Calculated properties

With WC, we obtain for a neutral P-on-As antisite in Al5P4As (Cm) (50-atom cell, from the pure elements) (remark: doubtful: it includes the strain energy of another functional's geometry) a formation energy of -0.29 eV.
With PBEsol, we obtain for a neutral O vacancy (site 5 of 6) in Bi4V2O11 (P-1) (34-atom cell) (remark: doubtful: the moment doesn't fit the electron count, so bands are partly filled on this k-mesh) a total spin moment m_s of the cell of 1.704 μB and a highest spin magnetic moment among all atomic sites of 0.823 μB.
With HSE06, we obtain for CaYSe2F (P4/nmm) a calculated electronic band gap of 0.52 eV.
Calculations on Ge2 Rh2 Sm1 (I4/mmm, no. 139) with PBEsol+U yield a DOS within ~0.2 eV of E_F of 0.450 states/eV per atom, a spin polarization around the Fermi energy of 28.66 % and a highest spin magnetic moment among all atomic sites of 5.661 μB.
With rev-vdW-DF2, we obtain for a 2D form of Ge6 Sn1 Te8 (R-3, no. 148) (1-layer-thick film) a CBM depth below vacuum of 5.14 eV.
With WC, we obtain for Al3 Hf2 Ni1 Pt2 Ti1 (Amm2, no. 38) (remark: doubtful: it includes the strain energy of another functional's geometry) a mixing energy relative to Hf3Pt2NiAl3 and Ti3Pt2NiAl3 in the P-62m structure of 10.66 meV per atom.
Calculations on vanadium substituting for Ti in Al4 Ni2 Ti1 Zn1 (I4/mmm, no. 139) (substitution level 1/4) with PBEsol (remark: doubtful: it relaxed to a cell whose proportions differ from the given one's by over 8%) yield a DOS within ~0.4 eV of E_F of 0.397 states/eV per atom.
With rVV10+SOC, we obtain for Ir3 Nb1 (P63/mmc, no. 194) a ΔE_f of -0.59 eV atom⁻¹.
Calculations on a sheet of W2S3Te (Cm) (2 layers) with HISS (remark: doubtful) yield a valence band maximum below the vacuum level of 6.36 eV.
Calculations on Al substituting for Si in Hf4 N2 Si1 (Cmcm, no. 63) (substitution level 1/4) with r²SCAN yield a substitution energy of 1.04 eV.
Calculations on a neutral W monovacancy (site 1 of 2) in Mo1 Te8 V1 W2 (P3m1, no. 156) (36 atoms per supercell) with r2SCAN+rVV10 (remark: doubtful: the moment doesn't fit the electron count, so bands are partly filled on this k-mesh) yield a calculated occupied-unoccupied gap of 0.000 eV.
With HSE12s+SOC, we obtain for a Cu2 La1 Si2 Y1(11-20) slab (P-3m1, no. 164) (film thickness 8.3 Å) a calculated electronic band gap of 0.00 eV.
With LDA, we obtain for Zn substituting for Al in Al2 La1 Y1 (Fm-3m, no. 225) (substitution level 1/16) a DOS within ~0.4 eV of E_F of 0.521 states/eV per atom.
With r²SCAN, we obtain for Ho2O3 (P-3m1) (remark: not the ground state) a calculated electronic band gap of 2.40 eV. When Ho2O3 (Ia-3) is measured, the band gap is 5.3 eV.
Calculations on a neutral Nb-on-Ta antisite in Ti3Ta2NbRu6 (I4/mmm) (24-atom cell, from the pure elements) with r2SCAN-L (remark: doubtful: it includes the strain energy of another functional's geometry) yield a formation energy of 0.28 eV.
Calculations on an Ir3 Zn1(11-20) slab (P-6m2, no. 187) (film thickness 6.8 Å) with r²SCAN (remark: doubtful: it includes the strain energy of another functional's geometry) yield a surface energy of 2.64 J m⁻².
Calculations on a wurtzite MnTe(11-20) slab (film thickness 8.9 Å) with PBEsol (remark: not the ground state; doubtful) yield a DOS within ~0.2 eV of E_F of 0.431 states/eV per atom.
Calculations on a Co1 Ni1 Si1(110) slab (Pnma, no. 62) (film thickness 5.9 Å) with HSE06 yield a calculated electronic band gap of 0.00 eV.
With EAM (force field), we obtain for a Co1 Pt1(10-10) slab (P-3m1, no. 164) (film thickness 9.2 Å) a surface energy of 2.15 J m⁻².
Calculations on S substituting for O (site 3 of 3) in Al2 Ca2 O5 (Ima2, no. 46) (substitution level 1/20) with evGW0@r2SCAN yield a calculated largest energy gap near the Fermi level of 6.002 eV and a calculated occupied-unoccupied gap of 6.002 eV.
With PBEsol+D3(BJ), we obtain for neutral O at an interstitial site in Hg2 Se2 Te3 Zn3 (Cm, no. 8) (30-atom simulation cell, with respect to the elemental phases) (remark: doubtful: it includes the strain energy of another functional's geometry) a formation energy of -0.60 eV.
With HISS, we obtain for an Al4 Ca1 Pt1(110) slab (Cmcm, no. 63) (film thickness 12.1 Å) (remark: doubtful: the cells may differ in a second way, such as a distortion that only some of them made, so their differences needn't come from the stated change) a work function of 3.66 eV.
With PBEsol, we obtain for the (11-20) surface of Co2PtTe6 (P-31m) (6.7 Å film) (remark: doubtful) a DOS within ~0.2 eV of E_F of 0.791 states/eV per atom.
Calculations on Al1 As4 In5 P2 (P3m1, no. 156) with PBEsol yield a Voigt–Reuss–Hill shear modulus of 28.43 GPa, a Young's modulus (Voigt–Reuss–Hill average) of 73.76 GPa, a C11 of 101.2 GPa, a C12 of 45.39 GPa and a C13 of 33.23 GPa.
With vdW-DF-cx, we obtain for N1 Ta2 (P-31m, no. 162) a calculated electronic band gap of 0.00 eV. In experiments on N1 Ta2 (phase not stated), the band gap is 0 eV (metallic, no gap).
Calculations on neutral O at an interstitial site in C1 Cr1 Mn2 (Cmcm, no. 63) (24 atoms per supercell) with revTPSS yield a DOS within ~0.4 eV of E_F of 0.910 states/eV per atom.
Calculations on As1 Ba1 Cu1 (I41md, no. 109) with rev-vdW-DF2 (remark: doubtful: the gap is so narrow that the bands may be crossed or inverted) yield a calculated electronic band gap of 0.04 eV.
Calculations on the (11-20) surface of YAgS2 (P3m1) (8.0 Å film) with r2SCAN+D3(BJ)-ATM yield a surface energy of 0.77 J m⁻².
With HSE06, we obtain for a Nb1 Pt8(001) slab (I4/mmm, no. 139) (film thickness 7.8 Å) a work function of 5.25 eV.
With LDA, we obtain for a film with its surfaces parallel to the (100) planes of S3 Sr1 (thickness: approx. 13 Å) a CBM depth below vacuum of 4.23 eV.
Calculations on a Cu1 Sc1 Sr1 Te3(010) slab (P21/m, no. 11) (film thickness 10.5 Å) with HSE06 yield a calculated min. direct gap of 1.347 eV.
Calculations on Pb3Sn2Se5 (Immm) with HSE06 yield a calculated min. direct gap of 0.262 eV.